First-principles data

formula	symmetry	case	method	remark	isotropic ⁷³Ge hyperfine constant [MHz]	⁷³Ge axial hyperfine parameter b (defined by A∥ = a + 2b) [MHz]
α-quartz GeO2	P3121	Al on Ge's site next to P on Ge's site, charge +1, spin 1/2, about C1 symmetry, nucleus: Ge with 4 O at 1.73 to 1.75 Å, 3.99 Å from the atom with the most spin	HSE06 hybrid DFT	HSE06, which gave the structure, may spread the hole too far; the isotropic part lacks core polarization	3.40	-0.11